Crystal	Space group	Theory	Result
CaMnSbO6	#163	r²SCAN+U	Ca RMS displacement per axis at 0 K 0.050 Å; Mn RMS displacement per axis at 0 K 0.040 Å; Sb RMS displacement per axis at 0 K 0.034 Å; O RMS displacement per axis at 0 K 0.058 Å
BaSc2Sb2O	#123	DFT (r2SCAN)	phonon cutoff energy 54 meV